Calculated properties

interfacial S in the Cu(111)/N-TaN(0001) coincidence interface (N-terminated TaN, WC structure type), areal solute density 1/0.66 nm⁻², commensurate 4:3 surface cells, θ = 30°, ε(TaN) = -0.6%, -0.6% by DFT (r2SCAN) (remark: this method missed its lab check; an idealized interface, with no sites tried inside the TaN; the fracture surfaces are metastable; the host has moments that may be an artifact) -> Rice-Wang ΔW_sep per solute, solute retained on the cleaved TaN surface (< 0 embrittling) -2.10 eV, areal change in work of separation caused by the solute (negative if embrittling), solute on the TaN fracture surface -0.51 J/m^2
zirconium at the Σ9 (221)[1-10] symmetric tilt grain boundary in bcc molybdenum, 1 solute atom per 0.89 nm² by RPBE (remark: only its sign in r2SCAN was checked against measurements) -> free-surface minus interface segregation energy per solute atom (Rice-Wang, negative = embrittling), with the solute at its as-cleaved surface site 0.36 eV
Ti at the coincidence interface of Cu(111) with Ti(0001), one solute atom per 0.66 nm², matched at 4:3 surface cells, rotated by 30°, Ti strained by -0.6% and -0.6% by DFT (r2SCAN) (remark: this method missed its lab check; an idealized interface, with no sites tried inside the Ti; the conductor would break within itself first) -> effect of solute on work of separation, per solute atom, Rice-Wang (positive = cohesion-enhancing, negative = embrittling), Ti-side fracture surface carrying the solute 0.77 eV, change in work of separation per unit area (solute on the Ti fracture surface) 0.19 J/m^2
Sb substituting for Si at the coincidence interface of C54 TiSi2(001) with Si-terminated 3C-SiC(111), interfacial area of 0.59 nm² per solute, 3:7 surface-cell matching, rotated 10.7°, strains of 1.6% and 1% applied to SiC, a the shortest and c the longest lattice axis by DFT (PBEsol) (remark: the same calculation in r2SCAN missed its lab check; an idealized interface, with no sites tried inside the SiC) -> Rice-Wang ΔW_sep per solute, solute retained on the cleaved TiSi2 surface (< 0 embrittling) -1.40 eV
Ge segregated at the Σ5 (310)[001] symmetric tilt grain boundary in fcc Cu, 1 solute atom per 0.81 nm² by DFT (PBEsol) (remark: only its sign in r2SCAN was checked against measurements) -> Rice-Wang embrittlement energy per solute atom, signed negative for embrittlers and positive for cohesion enhancers, solute at its lowest-energy site on either fracture surface -0.53 eV
P in hcp Ru at the symmetric tilt grain boundary with boundary plane (10-12) and rotation axis [1-210], 1 solute atom per 0.69 nm² by DFT (PBEsol) (remark: only its sign in r2SCAN was checked against measurements) -> free-surface minus interface segregation energy per solute atom (Rice-Wang, negative = embrittling), with the solute at its as-cleaved surface site -0.06 eV
Cl-for-Si substitution at the CSL interface of tetragonal WSi2(110) and TiN(111) (N-terminated), areal solute density 1/0.71 nm⁻², commensurate 4:9 surface cells, θ = 0.2°, ε(TiN) = 1.2%, 0.4% by DFT (PBEsol) (remark: the same calculation in r2SCAN missed its lab check; an idealized interface, with no sites tried inside the TiN) -> Rice-Wang ΔW_sep per solute, solute retained on the cleaved WSi2 surface (< 0 embrittling) -3.64 eV
N interstitial solute at the Sigma 5 (310) symmetric tilt grain boundary with tilt axis [001] in CsCl-type IrAl, 1 solute atom per 0.85 nm² by DFT (PBEsol) (remark: not checked against measurements) -> free-surface minus interface segregation energy per solute atom (Rice-Wang, negative = embrittling), with the solute at its as-cleaved surface site 0.19 eV
Zn substituting for Al at the Σ5 (310)[001] symmetric tilt grain boundary in NiAl with the CsCl structure, 1 solute atom per 0.78 nm² by DFT (r2SCAN) (remark: not checked against measurements; the host has moments that may be an artifact) -> Rice-Wang embrittlement energy per solute atom, signed negative for embrittlers and positive for cohesion enhancers, solute at its lowest-energy site on either fracture surface -0.16 eV, work of separation with solute minus that without, per area (solute at the most stable site of either fracture surface) -0.03 J/m^2, free surface segregation energy E_seg (bulk NiAl substitutional reference, solute in its lowest-energy site on either fracture surface, exothermic negative) -0.48 eV
interstitial O at the metastable form of the coincidence interface of IrAl(110) with O-terminated α-quartz SiO2(0001), areal solute density 1/1.27 nm⁻², commensurate 10:6 surface cells, θ = 0°, ε(SiO2) = 1.4%, -0.6% by RPBE (remark: the same calculation in r2SCAN missed its lab check; an idealized interface, with no sites tried inside the SiO2; the partner has distorted; the clean interface may be only metastable; the conductor would break within itself first; the fracture surfaces are metastable; the bare oxygen-rich face may have a lower form) -> Rice-Wang ΔW_sep per solute, solute retained on the cleaved IrAl surface (< 0 embrittling) -2.05 eV
Pb solute atom in the Σ7 (321)/[-111] symmetric tilt GB in face-centred cubic Al, 1 solute atom per 1.19 nm² by DFT (r2SCAN) (remark: only its sign was checked against measurements) -> Rice-Wang embrittlement energy per solute atom, signed negative for embrittlers and positive for cohesion enhancers, solute at its lowest-energy site on either fracture surface -1.25 eV, work of separation with solute minus that without, per area (solute at the most stable site of either fracture surface) -0.17 J/m^2
Ta segregated at the Σ5 (210)[001] symmetric tilt grain boundary in fcc Rh, 1 solute atom per 0.81 nm² by RPBE (remark: only its sign in r2SCAN was checked against measurements) -> Rice-Wang embrittlement energy per solute atom, signed negative for embrittlers and positive for cohesion enhancers, solute at its lowest-energy site on either fracture surface -0.19 eV
phosphorus substituting for aluminum at the (211) twin boundary in θ-CuAl2, 1 solute atom per 0.74 nm² by DFT (PBEsol) (remark: not checked against measurements; a lower, rearranged form isn't counted) -> free-surface minus interface segregation energy per solute atom (Rice-Wang, negative = embrittling), with the solute at its as-cleaved surface site -0.32 eV
Cl solute atom at the Σ3 (112) symmetric tilt grain boundary about [1-10] in fcc Ir, 1 solute atom per 0.72 nm² by DFT (r2SCAN) (remark: only its sign was checked against measurements) -> Rice-Wang embrittlement energy per solute atom, signed negative for embrittlers and positive for cohesion enhancers, solute at its lowest-energy site on either fracture surface -5.34 eV, work of separation with solute minus that without, per area (solute at the most stable site of either fracture surface) -1.18 J/m^2
In at the coincidence interface of Mo(001) with TiN(001), one solute atom per 0.79 nm², matched at 8:9 surface cells, rotated by 45°, TiN strained by -0.7% and -0.7% by RPBE (remark: the same calculation in r2SCAN missed its lab check; an idealized interface, with no sites tried inside the TiN) -> Rice-Wang ΔW_sep per solute, solute retained on the cleaved TiN surface (< 0 embrittling) 0.92 eV
F solute atom at the [1-10]-axis Σ3 symmetric tilt CSL boundary on the (111) plane of bcc W, 1 solute atom per 0.70 nm² by RPBE (remark: only its sign in r2SCAN was checked against measurements) -> Rice-Wang embrittlement energy per solute atom, signed negative for embrittlers and positive for cohesion enhancers, solute at its lowest-energy site on either fracture surface -4.12 eV